Simulation summary

Q: What does DFT (PBE) give for a Zn_Al center (site 2 of 4) in Nb3Al8 (C2/m) (1 in 24)?
A: The substitution energy is 0.4 eV.

Task: estimate the DFT (PBEsol) result for Sr substituting for Sc in ScCu2N2Cl (P-6m2) (1 in 4).
Answer: substitution energy 3.6 eV